Computed values

According to r²SCAN+rVV10, Ti₃Mo₃Ge₂ (R32) has an E_f of -0.43 eV/atom. According to r2SCAN, KSnO₂F (Pmma) has an E_f of -2.16 eV/atom.